Crystal & Method & Remark & Upper-limit estimate of log10(k_∞ / s⁻¹) at T = 200 °C & Upper-limit estimate of log10(k_∞ / s⁻¹) at T = 300 °C & Upper-limit estimate of log10(k_∞ / s⁻¹) at T = 400 °C \\
\hline
gas-phase reaction BH2(SMe) → BH2 + SMe & a collision-limit estimate on CCSD(T)//PBE0-D3(BJ) & not checked against measurements & -32.7 & -23.8 & -17.6 \\
gas-phase reaction TaMe2 → TaMe + Me & a collision-limit estimate on PBE0-D3(BJ) & not checked against measurements; a ground state's spin is unsure & -16.7 & -10.9 & -6.8 \\
gas-phase reaction GaH3(SMe2) → GaH3 + Me2S & a collision-limit estimate on CCSD(T)//PBE0-D3(BJ) & not checked against measurements & 8.6 & 9.9 & 10.9 \\
gas-phase reaction [CdBr2]2 → 2 CdBr2 & a collision-limit estimate on PBE0-D3(BJ) & not checked against measurements & 6.7 & 8.4 & 9.6 \\
gas-phase reaction LaCl2I → LaCl2 + I & a collision-limit estimate on ωB97M(2)//PBE0-D3(BJ) & not checked against measurements & -25.6 & -18.3 & -13.2 \\
gas-phase reaction TiCl3(OiPr) → TiCl3 + OiPr & a collision-limit estimate on PBE0-D3(BJ) & not checked against measurements & -23.7 & -16.2 & -11.0 \\
gas-phase reaction TiCp2Cl2 → TiCpCl2 + Cp & a collision-limit estimate on ωB97M(2)//PBE0-D3(BJ) & not checked against measurements & -7.8 & -2.7 & 0.8 \\
gas-phase reaction Te(CF3)Cl → TeCl + CF3 & a collision-limit estimate on ωB97M-V//PBE0-D3(BJ) & not checked against measurements; spin-orbit coupling is treated only roughly & -4.2 & -0.4 & 2.3 \\